Within r²SCAN+rVV10, cubic CoGa(110)/orthorhombic CaNb2O4(100) (remark: this method failed a lab check: work of separation) is found to have an interface separation energy of 1.81 J m-2. Within r²SCAN+rVV10, the Cu3Au(111)/SnO2-ended cubic perovskite-structured BaSnO3(001) interface (remark: this method failed a lab check: a work of adhesion's change between two substrates) is found to have a work of interfacial separation per unit area of 1.48 J m-2, a work of adhesion (limited to the metal's work of cohesion) of 1.48 J m-2 and a Young contact angle θ_Y of 95 °. tetragonal Nb5Si3(110)/orthorhombic FeSi2(201) was studied in r²SCAN+rVV10 (remark: this method failed a lab check: work of separation), where its interface separation energy equals 4.46 J m-2. Within r²SCAN+rVV10, rhombohedral PdCoO2(01-15)/α-GaGeTe(0001) (remark: this method failed a lab check: work of separation) is found to have an interface separation energy of 1.13 J m-2.